Within rVV10, C₄H₉P₇ [P2₁/m] is found to have a mean distance from the P site to its 2 nearest neighbours of 1.914 Å.
C₆H₈P₂O₄ [P2₁/c] was studied in r2SCAN+D3(BJ), where its mean distance from the P site to its 2 nearest neighbours equals 1.728 Å.